Within MACE-MPA-0 (machine-learned potential), anatase-type tin(IV) oxide is found to have a total-energy difference E − E_Pbcn of 59.08 meV/atom.

Within WC, carbon diselenide (CSe2) (Cmce) (remark: doubtful: it includes the strain energy of another functional's geometry) is found to have a total-energy difference E − E_Pbcn of -9.83 meV/atom.